Task: estimate the LDA result for perovskite BaTiO<sub>3</sub> with 1 Ga substituting for Ti and 1 H interstitial per 8 formula units (most favorable arrangement found, cell and ions relaxed, space group P1, pseudo-cubic axes with a ≤ b ≤ c, monodomain fixed-strain response at 0 K) (remark: the same calculation in r2SCAN+rVV10 missed its lab check; the cell is polar, so this may be a frozen ferroelectric's response).
Answer: differential permittivity along a averaged over fields from −1 to +1 MV/cm 149, change in a-axis polarization from 0 to 1 MV/cm for the field polarity with the smaller response 12.44 μC/cm2, capacitive energy density at an a-axis electric field of 1 MV/cm with the stiffer polarity 5.44 J/cm³, induced polarization along the a axis at 1 MV/cm for the softer field polarity 13.74 μC/cm2 and ESD at 1 MV/cm along a (softer bias polarity) 4.33 J/cm³

Q: What does PBEsol give for a (001)-oriented rock-salt MgO/ZnO superlattice (superlattice of 3 and 1 alternating cation planes, stress-free, P4/mmm, pseudocubic a ≤ b, clamped single domain at 0 K) (remark: not checked against measurements; r2SCAN+rVV10 misses the rise in permittivity seen in real (Be,Mg)O films)?
A: The out-of-plane dielectric constant between fields of ±1 MV/cm is 12.4, the change in cross-plane polarization from 0 to 1 MV/cm is 1.01 μC/cm2 and the out-of-plane ESD at 1 MV/cm is 0.50 J/cm³.

Q: What does LDA give for anatase TiO<sub>2</sub> co-doped with 1 B on Ti and 1 F on O sites per 16 formula units (space group P1, lowest-energy configuration sampled, fully relaxed at zero pressure, a ≤ b in the parent anatase frame, single domain, strain held fixed, 0 K) (remark: the same calculation in r2SCAN+rVV10 missed its lab check; the cell is polar, so this may be a frozen ferroelectric's response)?
A: The differential permittivity along a averaged over fields from −1 to +1 MV/cm is 48.4, the change in a-axis polarization from 0 to 1 MV/cm for the field polarity with the smaller response is 4.17 μC/cm2, the capacitive energy density at an a-axis electric field of 1 MV/cm with the stiffer polarity is 2.07 J/cm³, the induced polarization along the a axis at 1 MV/cm for the softer field polarity is 4.24 μC/cm2 and the ESD at 1 MV/cm along a (softer bias polarity) is 2.12 J/cm³.

Task: estimate the LDA result for perovskite SrTiO<sub>3</sub> with 1 Bi and 1 Na both substituting for Sr per 8 formula units (minimum-energy configuration among those tried, full stress relaxation, space group 25, pseudocubic axes a ≤ b ≤ c, no domain walls, at 0 K, fixed strain) (remark: the same calculation in r2SCAN+rVV10 missed its lab check; functionals give different space groups; the cell is polar, so this may be a frozen ferroelectric's response; omits the quantum motion that keeps real SrTiO3 non-polar).
Answer: effective dielectric constant along the b axis over a ±1 MV/cm field range 204, field-induced polarization along b at 1 MV/cm 18.02 μC/cm2 and ESD at 1 MV/cm along b 7.72 J/cm³

Q: What does r2SCAN+rVV10 with PBEsol's Born charges and ε∞ give for a SrTiO<sub>3</sub>-based perovskite alloy with 6 Ca on the Sr sublattice and 6 Zr on the Ti sublattice per 8 formula units (one quasi-random atomic arrangement, lattice vectors frozen at their stress-free values, symmetry P1, pseudo-cubic axes a, b, c from shortest to longest, one domain at 0 K) (remark: not checked against measurements; the perovskite cell's tilts and polarity may come from its cation order; the cell is polar, so this may be a frozen ferroelectric's response; omits the quantum motion that keeps real SrTiO3 non-polar)?
A: The differential permittivity along a averaged over fields from −1 to +1 MV/cm is 61.6, the change in a-axis polarization from 0 to 1 MV/cm for the field polarity with the smaller response is 5.00 μC/cm2, the capacitive energy density at an a-axis electric field of 1 MV/cm with the stiffer polarity is 2.43 J/cm³, the induced polarization along the a axis at 1 MV/cm for the softer field polarity is 5.72 μC/cm2 and the ESD at 1 MV/cm along a (softer bias polarity) is 2.89 J/cm³.

Q: What does PBEsol give for perovskite BaTiO<sub>3</sub> with 1 In and 1 Ta both substituting for Ti per 8 formula units (T = 0 K, single domain, strain fixed at the zero-stress geometry, most favorable configuration found, SG Cm, pseudocubic a ≤ b ≤ c) (remark: the same calculation in r2SCAN+rVV10 missed its lab check; seems to include a switch that may be irreversible; the cell is polar, so this may be a frozen ferroelectric's response)?
A: The effective dielectric constant along the b axis over a ±1 MV/cm field range is 125, the b-axis induced polarization at E = 1 MV/cm (stiffer bias polarity) is 4.76 μC/cm2, the stored energy density U under an electric field of 1 MV/cm in the less polarizable sense along b is 2.24 J/cm³, the b-axis polarization induced by a 1 MV/cm field of the softer polarity is 17.16 μC/cm2 and the energy-storage density W at E = 1 MV/cm (E ∥ b, softer polarity) is 5.85 J/cm³.

Q: What does PBEsol give for RP-phase Sr<sub>4</sub>Ti<sub>3</sub>O<sub>10</sub> co-doped with 1 La at the Sr site and 1 Sc at the Ti site per 2 f.u. (lowest-energy configuration located, stress-free, space-group symmetry P1, ideal Ruddlesden-Popper axes with a ≤ b, clamped single domain at 0 K) (remark: the same calculation in r2SCAN+rVV10 missed its lab check; the Ruddlesden-Popper cell can't hold tilts that may lower it; the cell is polar, so this may be a frozen ferroelectric's response)?
A: The differential permittivity along a averaged over fields from −1 to +1 MV/cm is 121, the change in a-axis polarization from 0 to 1 MV/cm for the field polarity with the smaller response is 10.14 μC/cm2, the capacitive energy density at an a-axis electric field of 1 MV/cm with the stiffer polarity is 4.55 J/cm³, the induced polarization along the a axis at 1 MV/cm for the softer field polarity is 11.16 μC/cm2 and the ESD at 1 MV/cm along a (softer bias polarity) is 5.51 J/cm³.